DFT results

Q: What does HISS give for a Ge dangling bond (backed by two Si and one Ge) with added OH near the interface of SiO2 on relaxed Si0.25Ge0.75(001) (1.4 Å into the Si0.25Ge0.75 from interface 1) (remark: one site in one model; the site was built around H, so may be tight; a lower structure may be missing; its depth differs with its charge; not checked against measurements)?
A: The binding energy of OH at the defect relative to a free OH radical (positive if bound), same charge 0 before and after is 3.57 eV, the binding energy (positive if bound) relative to a free OH radical, Fermi level at the VBM of Si0.25Ge0.75 is 3.52 eV, the OH binding energy vs. the free radical, positive when bound, EF at Si0.25Ge0.75 mid-gap is 3.57 eV and the OH dissociation energy to the free OH radical, Fermi level at the conduction-band edge of Si0.25Ge0.75 is 3.24 eV.

Q: What does hybrid DFT (HSE06) give for a Si dangling bond (backed by two Si and one Ge) with added OH near the interface of HfO2/SiO2 on Si0.5Ge0.5(001) strained to Si (0.6 Å into the Si0.5Ge0.5 from interface 1, the upper (001) face of Si0.5Ge0.5 against SiO2) (remark: one site in one model; the site was built around H, so may be tight; a lower structure may be missing; its depth differs with its charge; not checked against measurements)?
A: The binding energy of OH at the defect relative to a free OH radical (positive if bound), same charge 0 before and after is 4.66 eV, the binding energy (positive if bound) relative to a free OH radical, Fermi level at the VBM of Si0.5Ge0.5 is 4.66 eV, the OH binding energy vs. the free radical, positive when bound, EF at Si0.5Ge0.5 mid-gap is 4.59 eV and the OH dissociation energy to the free OH radical, Fermi level at the conduction-band edge of Si0.5Ge0.5 is 4.22 eV.

Q: What does DFT (r2SCAN) give for a regular Si-Si bond with added OH near the interface of Si4O5N2 on Si(001) (1.0 Å into the Si from interface 1) (remark: one site in one model; a lower structure may be missing; its rebonding leaves an atom further out short of a bond; the defect moves or rebonds away from this site; not checked against measurements)?
A: The binding energy of OH at the defect relative to a free OH radical (positive if bound), same charge 0 before and after is 2.99 eV.